SG4 predicts that the (001) surface of Pd8Au3 [C2/m] (9.7 Å film) has a density of states within about 0.2 eV of the Fermi energy of 1.677 states/eV per atom.

HSE06 hybrid DFT predicts that the (100) TaWO4 surface [Pmn21, #31] (5.5 Å thick film) (remark: doubtful: it includes the strain energy of another functional's geometry) has an E_surf of 1.03 J/m².

DFT (PBEsol) gives Co4Ni4Cu5Ru [Pm, #6] a Cu–neighbour distance averaged over the 12 closest atoms of 2.512 angstrom and a Ru–neighbour distance averaged over the 12 closest atoms of 2.536 angstrom.

DFT-LDA gives the (100) KMnTe2 surface [I-4m2, #119] (10.7 Å thick film) a density of states within about 0.2 eV of the Fermi energy of 0.481 states/eV per atom, a spin polarisation in the vicinity of the Fermi level of 41.48 % and a largest local spin magnetic moment μ_spin of 3.654 μB.

r2SCAN meta-GGA gives the (100) face of CoSi (cobalt monosilicide) [Pnma, #62] (5.3 Å thick film) a nearest-neighbor distance averaged over all atoms of 2.315 angstrom, a slab thickness between the outermost nuclei of 4.590 angstrom and a shortest interatomic distance of 2.291 angstrom.

r2SCAN meta-GGA predicts that Zr2Rh12AlGa [I4/mmm] has a volumetric mass density of 10.82 g/cm³, a nearest-neighbor distance averaged over all atoms of 2.688 angstrom, a cell parameter a of 7.763 angstrom, a unit-cell edge length c of 7.710 angstrom, a Ga–neighbour distance averaged over the 12 closest atoms of 2.710 angstrom and an Al–neighbour distance averaged over the 12 closest atoms of 2.704 angstrom.

HSE06 hybrid DFT gives a S atom occupying an O lattice site in LaNbPO [P4/nmm, #129] (substitution level 1/8) a density of states within about 0.4 eV of the Fermi energy of 0.266 states/eV per atom.

DFT (PBEsol) gives a (11-20) film of KNaGe2As2 (~8 Å thick) an E_vac − E_CBM of 2.70 eV.

PET-OMAD-S (machine-learned potential) gives ZrCuGe [I4/mmm, #139] a G_VRH of 77.65 GPa, a polycrystalline Young's modulus (Hill) of 195.0 GPa, an elastic stiffness c11 of 209.8 GPa, an elastic stiffness c12 of 108.2 GPa, an elastic stiffness c13 of 77.27 GPa and an elastic stiffness c33 of 252.2 GPa.

r2SCAN+D3(BJ)-ATM predicts that the (101) Y3CuZn2 surface [P4/mmm, #123] (6.6 Å thick film) has a WF of 3.69 eV.

DFT (PBEsol) predicts that a (100) film of SrScSn (about 7 Å thick (on the ordered crystal's own axes)) has a density of states within about 0.2 eV of the Fermi energy of 1.493 states/eV per atom.

SevenNet-0 (machine-learned potential) gives a neutral Te-site vacancy in VTe4 [Cccm, #66] (30-site supercell, μ_V at the V-rich limit) an E_form of -0.35 eV.

DFT-LDA predicts that the (110) ScPd2Ga surface [Fm-3m, #225] (20.0 Å thick film) has a density of states within about 0.2 eV of the Fermi energy of 0.537 states/eV per atom.

r2SCAN meta-GGA gives a neutral native La interstitial in LaTa4O12 [Im-3m, #229] (vs. pure elements, 34 atoms/cell) an E_form of -10.54 eV.

HISS predicts that LaPd2GaGe [P4/nmm, #129] has a density of states within about 0.4 eV of the Fermi energy of 0.521 states/eV per atom.

r2SCAN meta-GGA gives the (010) Tl2HgSe2 surface [Pbam, #55] (11.4 Å thick film) an E_vac − E_CBM of 4.05 eV.

HSE06 hybrid DFT gives the (100) surface of Sr6MgAg [I4/mmm] (8.6 Å film) (remark: doubtful: it includes the strain energy of another functional's geometry) an E_surf of 0.37 J/m².

r2SCAN+SOC gives a neutral Ga-site vacancy (5-fold site) in BaGa3Al4 [P4/mmm, #123] (32-atom supercell) a density of states within about 0.4 eV of the Fermi energy of 0.263 states/eV per atom.

DFT (PBEsol) gives the (100) Hf4TiC5 surface [I4/m, #87] (7.2 Å thick film) an E_surf of 2.67 J/m².

r2SCAN meta-GGA gives the (010) Sr4O3F2 surface [C2/m, #12] (5.4 Å thick film) an IP of 3.28 eV.

mBEEF predicts that WRu12 [Im-3, #204] has a density of states within about 0.4 eV of the Fermi energy of 1.098 states/eV per atom.

DFT-LDA predicts that the (110) surface of Mn2As2O7 [C2/m] (15.7 Å film) (remark: not the ground state) has an E_vac − E_CBM of 4.50 eV.

r2SCAN+D3(BJ)-ATM gives the (10-10) RhZn2Al6 surface [P-62m, #189] (12.3 Å thick film) a density of states within about 0.2 eV of the Fermi energy of 0.315 states/eV per atom.

HSE06 hybrid DFT predicts that Ge substituting for Al in In5Al [Fmmm] (1 in 4) has a density of states within about 0.4 eV of the Fermi energy of 0.394 states/eV per atom.